Calculated properties

Crystal  Space group  Method  Remark  Calculated bandgap [eV]
Li3Ga  Fm-3m  LDA  -  0.00
tetragonal LaPtAs  I4₁md  HSE03  -  0.00
rhombohedral Ca₂Mg₃Zn  R3̄m  HSE06  -  0.00
AlInSbBi  Pmm2  r2SCAN+SOC  doubtful: so small a gap may close between the k-points  0.02